* the reaction SiH3N(CH3)2* → N(CH3)2* + SiH3* on Si-terminated MnP-type RhSi(011) (axes b < a < c) precovered with 3.8 PF3 per nm², 1.58 nm² cell: r2SCAN+rVV10//rev-vdW-DF2 (remark: the same calculation in rev-vdW-DF2 missed its lab check on clean surfaces' barriers; the barrier may be far too high, as the path may not begin at the reactant's lowest pose; only an estimate, as no saddle converged) transition-state energy referenced to the vapour-phase reactant -0.76 eV, change in transition-state energy from the clean surface, with both energies relative to the gas 0.45 eV
* zinc-blende gallium phosphide [F4̄3m, cubic], Sb substitutional on Ga, net spin 0 μB at charge 0 and 1 μB at charge -1: DD-r2SCAN (0/-1) CTL above the VBM 2.15 eV, (0/-1) CTL below the CBM 0.20 eV
* reaction SiH₂I₂* → SiHI₂* + H* on Si-terminated tetragonal MoSi₂(112) precovered with 2.4 (CH₃)₃CN per nm², 1.65 nm² cell: r2SCAN+rVV10//rev-vdW-DF2 (remark: the same calculation in rev-vdW-DF2 missed its lab check on clean surfaces' barriers; the barrier may be too low, as DFT didn't follow the whole path) forward barrier E_a,fwd, referenced to the adsorbed reactant 0.60 eV, transition-state energy relative to the separately adsorbed products 1.86 eV, transition-state energy referenced to the vapour-phase reactant 0.17 eV
* gas-phase protolysis ScCp2Cl + HI → ScCp2I + HCl: PW6B95-D3(BJ)//ωB97X-D3(BJ) (remark: the same calculation in ωB97M-V missed its lab check on transition metals' reaction enthalpies) 298 K reaction enthalpy -0.3 kJ mol⁻¹
* silicon carbide (SiC) [P6₃mc, hexagonal], V on the Si sublattice at the C-terminated core of the Frank partial dislocation of vacancy character, 4H polytype, Burgers vector 1/4[0001], line along ⟨11-20⟩, fault plane (0001), lowest core structure found, one defect per 12.3 Å of line: dielectric-dependent r2SCAN hybrid on r2SCAN geometries (remark: the same calculation in r2SCAN missed its lab check in Si) defect–dislocation binding energy for q = 0, positive for attraction 1.77 eV
* Bi_Ru substitutional defect in amorphous Ru₈₀P₂₀, mean over sites: PBEsol on r2SCAN geometries (remark: the same calculation in r2SCAN missed its lab check; a learned potential made the glass; some hops end in hardly any well; some hops differ from the host atom's; only 2 sites gave a value; sites were chosen for an easy hop of the host's atom) vacancy-assisted diffusion activation energy measured from the Ru self-diffusion value (difference of migration barriers, less the binding to the vacancy) -1.21 eV
* non-crystalline Ga₂O₃, O atom (neighbours Ga at 1.90 Å (which has 4 O), Ga at 1.94 Å (4 O), Ga at 1.98 Å (5 O); 1.47 Å from the defect) at an O vacancy (charge +2; the missing O was bonded to 4 Ga; nearest metals Ga at 2.1 Å, Ga at 2.1 Å, Ga at 2.3 Å, Ga at 2.4 Å and Ga at 3.1 Å), 1 eV broadening, energy scale calibrated to ZnO's measured peak: LAK with a full core hole on r2SCAN geometries (remark: not checked against measurements; a learned potential made the glass) X-ray absorption cross-section σ at O K-edge peak 1 of 3 1.44 Mb, O K-edge absorption cross section at the 2nd of 3 peaks 0.53 Mb, O K-edge XANES peak cross-section (peak 3 of 3) 0.64 Mb
* cluster of 2 iron atoms on the bare (001) face of C54 TiSi₂, lowest form found, including any reaction with the surface: r2SCAN+rVV10 (remark: this method missed its lab check; may include a change of the surface itself; it reacts with the surface, and a lower structure may well be missing; the thin slab distorts; the surface is metastable, as it has a lower form) E_b/n relative to isolated adatoms (positive = attractive) -0.09 eV, formation energy per atom relative to the bulk metal -0.04 eV, cluster binding energy per atom with respect to atoms in vacuum (> 0 if bound) 4.92 eV
* amorphous As2Se3, one He atom, at one cell's lowest site, centred 2.81 Å from the nearest atom of the undisturbed glass, closest contact He to Se 3.12 Å: PBE0-D3(BJ) on r2SCAN+rVV10 geometries (remark: not checked against measurements; a learned potential made the glass) E(host + dissolved gas) − E(host) − E(free gas) 0.00 eV
* rock salt Al0.67Sc0.33N with C on 4.17% of the anion sites and O on 4.17% of the anion sites, stress-free, one quasi-random Al32Sc16C2N44O2 cell: r2SCAN+rVV10 (remark: not checked against measurements) a-axis length 4.222 Å
* wet-etch reaction in which NH₃ in water breaks the Si-Si bond of silicon modeled as a Si(SiH₃)₂(OH)-SiH₃ cluster, 3 further explicit waters, etchant at 1 mol/L, associative path: ωB97M-V/C-PCM//B3LYP-D4 (remark: this method missed its lab check; rough, as its top isn't a saddle) Δ‡G at 25 °C (greatest increase from the reactants or any preceding local minimum) 120.9 kJ mol⁻¹, decadic logarithm of the Eyring–Polanyi rate per bond in s⁻¹ at 25 °C with etchant at 1 mol dm⁻³ -8.4
* substitutional As on the Ga site near the interface of Al₂O₃ on cation-terminated In₀.₅Ga₀.₅As(001), 9.3 Å into the In0.5Ga0.5As from interface 2, the lower cation-terminated (001) face of In0.5Ga0.5As against Al2O3, at a site bonded to 4 As: hybrid DFT (HSE06) (remark: one site in one model) net spin magnetic moment in charge state +2 0.00 μB, closest-neighbor bond length of the As atom, to another As, charge state +2 2.485 Å, IAO partial charge on As (charge state +2) 0.33 e
* conversion of H₂O and ZrF₃(NH₂) to NH₃ and ZrF₃(OH) in an aqueous medium, undissociated molecules at 1 mol/L in pure water, no explicit solvent: DLPNO-CCSD(T)/CBS//B3LYP-D4 plus ωB97M-V/SMD solvation (remark: checked against only a few measurements) ΔG at 25 °C -72.3 kJ mol⁻¹
* nickel monoaluminide (NiAl) [Pm3̄m, cubic], in shear on (001) along [100], other stresses relaxed: DFT (r2SCAN) (remark: past the first instability in r2SCAN) strain energy at 19.2% shear strain 168.5 meV/atom, strain energy at 21% shear strain 197.2 meV/atom, strain energy at 22.3% shear strain 218.5 meV/atom, strain energy at 24.5% shear strain 254.1 meV/atom, strain energy at 28% shear strain 304.8 meV/atom
* H_i near the SiO₂/Al₀.₂₅Ga₀.₇₅N interface, both polar faces of Al₀.₂₅Ga₀.₇₅N, 3.4 Å into the Al0.25Ga0.75N from interface 1, the metal face, (0001), of Al0.25Ga0.75N against SiO2, bonded to 1 N at charge +1, bonded to 2 Al + 1 Ga at charge -1: DFT (r2SCAN) (remark: one site in one model; a metastable level in HSE06; the H stays a proton, with its electrons on the stack's own atoms; its depth differs with its charge; the same calculation in HSE06 missed its lab check) E_t − E_v (+1/0), Al₀.₂₅Ga₀.₇₅N 2.84 eV, E_t − E_v (0/-1), Al₀.₂₅Ga₀.₇₅N 1.59 eV
* dissociation step *CHCO → *CH + *CO on the (100) facet of Ir: harmonic transition-state theory on RPBE//rev-vdW-DF2 log10(k_1/s⁻¹), forward step, T = 200 °C 8.4, log10(k_1/s⁻¹), forward step, T = 300 °C 9.3, log10(k_1/s⁻¹), forward step, T = 400 °C 10.0, base-10 logarithm of the per-site reverse rate constant in s⁻¹ at 300 °C and unit coverages -3.9
* Zn₂SnO₄ (P₄₁₂₂) with 6.25% of the O sites occupied by Cl (3.1×10²¹ cm⁻³), periodic array of neutral dopants, site beside 3 Zn and 1 Sn, at the undoped r2SCAN lattice, no spin-orbit coupling: DFT (r2SCAN) (remark: not checked against measurements) change in energy with doping of the lowest level arising from valence band edge splitting -0.242 eV, spectral weight w of the lowest-lying state split from the VB edge 15 %, shift of the second-lowest VBM sublevel (doped − undoped) -0.164 eV, spectral weight carried by the second-lowest component of the split valence band maximum 8 %, energy shift with doping of the third-lowest level split from the valence band edge -0.105 eV, share of spectral weight in the third-lowest sublevel of the split VBM 28 %
* diniobium nitride (Nb₂N) [P3̄1m, trigonal], Rh substitutional on Nb, rich limits set by the pure elements or spontaneous vacancies, ignoring other compounds: PBEsol on r2SCAN geometries (remark: not checked against measurements) dissolution energy of Rh from bulk Rh (Nb-rich) 2.19 eV, dissolution energy of Rh from bulk Rh (N-rich) 0.58 eV
* Al₇BN₈ [Cm, monoclinic], Pd substitutional on B, an ordered alloy: DD-RSH-CAM (remark: less sure for a partly filled d or f shell) (-2/-3) CTL above the VBM 4.73 eV, (-2/-3) CTL below the CBM 1.16 eV
* reaction Al(CH₃)₂Cl* → Al(CH₃)Cl* + CH₃* on Al/Ir-terminated IrAl(110) precovered with 2.9 PF₃ per nm², 1.02 nm² cell: harmonic transition-state theory on rev-vdW-DF2 (remark: this method missed its lab check on clean surfaces' barriers; a bond is so stretched that an adsorbate may be little more than its pieces; it may split as it lands; the saddle has no imaginary mode on a rigid slab; may be too fast, as any rise to the separated fragments isn't counted) log10(k_1/s⁻¹), forward step, T = 200 °C 11.1, log10(k_1/s⁻¹), forward step, T = 300 °C 11.4, log10(k_1/s⁻¹), forward step, T = 400 °C 11.6
* alpha-alumina, Hf substitutional on Al neighboring a H interstitial, net spin 1 μB at charge -1 and 0 μB at charge -2, in a metastable form at charge -1: hybrid DFT (HSE06) (remark: such energies were too low in their lab check) vertical excitation energy from the defect level to the CBM, initial charge state -2 2.97 eV, E_em for hole capture at q = -2 (vertical, if radiative) 5.14 eV
* polar orthorhombic (Pca21) Hf₀.₂₅Zr₀.₇₅O₂ with Ga on 12.5% of the cation sites and compensating vacancies on 3.12% of the O sites, stress-free, one quasi-random Zr21Hf7Ga4O62 cell, lowest unconstrained path found for polarization reversal in 32 formula units: DFT-LDA (remark: not checked against measurements; the polar phase is strongly distorted) ΔE_sw (switching barrier) 61.3 meV per formula unit
* Ga_Zr substitutional defect in amorphous Ni₅₀Zr₅₀, mean over sites: DFT (r2SCAN) (remark: a learned potential made the glass) q_Bader(Ga) -0.36 e, atoms-in-molecules (AIM) volume of Ga 17.4 Å^3, atomic magnetic moment of Ga 0 μB, NN distance around Ga 2.48 Å
* bare, unpassivated (1̄11) surface of the monoclinic polymorph of ZrO₂, O atom (bonded to O and 2 Zr of the surface) of adsorbed atomic O, coverage 0.75 per nm²: r2SCAN ΔSCF on r2SCAN+rVV10 geometries (remark: not checked against measurements) O 1s BE shift, initial-state part (reference: O bonded to 2 H in gas-phase H₂O) 1.81 eV
* amorphous In-Ga-Zn oxide (In:Ga:Zn = 1:3:2), O atom (bonded to 1 In, 1 Ga and 1 Zn; 3.47 Å from the defect) at an O vacancy with one H 2.5 Å away (charge -1; as H on metal; the missing O was bonded to 2 In, 1 Ga and 1 Zn; the metals nearest to the vacant site are In at 1.8 Å, In at 1.9 Å, Ga at 2.3 Å, Zn at 2.5 Å and Zn at 3.7 Å): DFT (r2SCAN) (remark: not checked against measurements; a learned potential made the glass; metals trap two of the electrons, and in HSE06 such forms are almost never as stable as charge +1; without the cell's charged background, about 0.2 eV higher per unit of positive charge; with the core hole its sign may differ) ΔE_B(O 1s, initial state) with respect to the pristine-film O average -0.58 eV, O 1s binding energy shift without final-state effects, relative to the same atom in the absence of the defect -0.33 eV
* rock salt AlN with Ga on 4.17% of the cation sites and Lu on 4.17% of the cation sites, stress-free, one quasi-random Al44Ga2Lu2N48 cell: r2SCAN+rVV10 (remark: not checked against measurements) a-axis length 4.083 Å
* cobalt disilicide (CoSi₂) [Fm3̄m, cubic], one P atom captured by the Co monovacancy, P next to 8 Si, including the vacancy's formation, P taken from PH3 with release of H2, removed Co referred to the pure element: RPBE on rescaled r2SCAN geometries (remark: not checked against measurements) heat of solution without zero-point correction 1.71 eV, solution energy including r2SCAN zero-point energy 1.53 eV
* diamond-cubic Ge (Fd-3m) with 3.12% of its atoms replaced by Ti (1.4×10²¹ cm⁻³), periodic array of neutral dopants, at the undoped r2SCAN lattice, no spin-orbit coupling, conduction band edge taken at L: DFT (r2SCAN) (remark: not checked against measurements) number of delocalized host-band carriers per dopant atom 0.00
* interstitially incorporated Rh in amorphous TeO₂, charge 0, mean over cells' lowest sites: DFT (r2SCAN) (remark: not checked against measurements; a learned potential made the glass) dissolution energy relative to bulk Rh 1.25 eV, solution energy relative to a free rhodium atom -4.16 eV
* Ti substituting for Ni at the coincidence interface of NiAl(110) with Si-terminated 3C-SiC(111), one solute atom per 1.16 nm², matched at 10:14 surface cells, rotated by 10.9°, SiC strained by 1.4% and -0.6%: DFT (PBEsol) (remark: the same calculation in r2SCAN missed its lab check; an idealized interface, with no sites tried inside the SiC) change in ideal work of separation per segregant atom, Rice-Wang thermodynamic model, segregant on the NiAl fracture surface (negative if embrittling) 1.51 eV
* V_O + 2H defect close to the orthorhombic HfO₂(100)/amorphous SiO₂ interface, 0.3 Å into the orthorhombic HfO2 from interface 1: hybrid DFT (HSE06) (remark: one site in one model; includes a wider rearrangement of the stack; not checked against measurements) binding energy (positive if bound) relative to 2 separate atoms of interstitial H 6.4 Å into the amorphous SiO2 (Fermi level at mid-gap of orthorhombic HfO2) 1.58 eV
* NbAs [I41md], free-standing 2.95 nm thick (001) film, 20 atomic layers, unlike faces with the top one Nb-terminated, with 8.3 O atoms/nm² adsorbed in an ordered layer on the top face, 300 K, current along the more conductive in-plane <100> axis: PBEsol + non-self-consistent spin-orbit coupling on rescaled r2SCAN geometries (remark: not checked against measurements) width-normalized ballistic conductance at ΔE_F = -0.2 eV 9.69 G₀/nm, width-normalized ballistic conductance at ΔE_F = -0.1 eV 7.76 G₀/nm, width-normalized ballistic conductance at ΔE_F = +0.1 eV 6.26 G₀/nm, width-normalized ballistic conductance at ΔE_F = +0.2 eV 7.67 G₀/nm